WMoSe4, sheet
functional: revTPSS
ionization potential: 5.3 eV

HgZn4S5 (R3m)
functional: SevenNet-0 (machine-learned potential)
average volume per atom: 21 Å3/atom

InAlZnO4 (R3m)
functional: DFT (PBE)
average volume per atom: 12 Å3/atom

Mg2HgPAs (P3m1)
functional: PET-OMAD-S (machine-learned potential)
B0: 60 GPa